Calculated properties

## SiO<sub>2</sub>/Si(001) stack (structure 4), Si dangling bond (backed by three Si, a centre of the Pb family) (charge -1; 1.1 Å into the Si from the interface; nearest its centre are Si at 0.0 Å, Si at 2.3 Å and Si at 2.3 Å) in a stack
PBEsol on HSE06 geometries results
remark: atoms' shifts narrowly missed their lab check; one small model of the interface
defect-induced initial-state ΔE<sub>B</sub>(Si 2p) for one atom at a distance of 0.0 Å from the defect center: -1.06 eV
defect-induced chemical shift of the silicon 2p binding energy (initial state, one atom, lower-valued of 2 environments at 2.3 Å from the defect centre): -0.63 eV
initial-state contribution to the defect-induced Si 2p binding-energy shift ΔE<sub>B</sub> of an individual atom 2.3 Å from the defect center (algebraically higher of 2 distinct shifts at that distance): -0.52 eV
defect-induced initial-state ΔE<sub>B</sub>(Si 2p) for one atom at a distance of 2.4 Å from the defect center: -0.49 eV
defect-induced initial-state O 1s binding-energy shift averaged over 2 atoms 3.3 Å from the defect center: -0.60 eV
defect-induced initial-state ΔE<sub>B</sub>(O 1s) for one atom at a distance of 3.4 Å from the defect center: -0.58 eV